DFT results

compound  symmetry  theory  result
Pd3AgZn  C2/m, monoclinic  r2SCAN  real part of the dielectric function at 633 nm -7.2; imaginary part of the dielectric function at 633 nm 18
C6H9NO3  Pca21, orthorhombic  r²SCAN+rVV10  E(VB) − E(VB−1) 0.02 eV